Calculated properties

HSE06 on r²SCAN geometries run on bare β-Si3N4(10-10), recoil ejection of Si from the surface, T = 0 K, cell area A = 1.32 nm², outward recoil ⊥ surface, Si bound to 4 substrate N atoms, height −0.55 Å relative to the topmost atom (remark: not checked against measurements) finished: unrelaxed removal energy of neutral Si (all atoms fixed) = 14.07 eV
DFT-PBEsol run on hydroxylated α-Al₂O₃(1-102) with terminal and bridging OH densities of 4.1 and 4.1 nm⁻², band of the symmetric C-H stretch of CH3 bonded to Si (3 modes per cell) at the reacting site after the step O-H* + SiMe3(NMe2) → O-SiMe3* + HNMe2, simulation cell of 1.2 nm² (remark: not checked against measurements; the product may have lower forms) finished: absolute IR intensity A per cell (E-field perpendicular to the surface) = 2.4 km/mol
r²SCAN+rVV10 run on fluorinated (010)-oriented beta-phase Ga₂O₃, fluorine areal density 11.6×10¹⁴ cm⁻², ligand transfer F* + PCl3 → Cl* + PFCl2, which hands Cl to a top Ga atom (originally bonded to 3 F and 2 O), cell area 1.37 nm² (remark: this method missed its lab check on barriers; a more strongly bound state lies off this path; the surface is metastable, as it has a lower form) finished: overall energy barrier, desorption included (largest energy rise from any state to any later state) = 0.63 eV
rev-vdW-DF2//r²SCAN+rVV10 run on F-terminated m-ZrO₂(-111) (18.0 F nm⁻²), ligand transfer F* + AlCl(CH3)2 → Cl* + AlF(CH3)2, which hands Cl to a top Zr atom (originally bonded to 5 F and 3 O; already with 2 Cl in place of as many F), cell area 1.33 nm² (remark: not checked against measurements; the ligand ends on another atom; the starting surface has a lower form; the surface is metastable, as it has a lower form) finished: ΔE_rxn from the most strongly bound state found to the separated products = 1.56 eV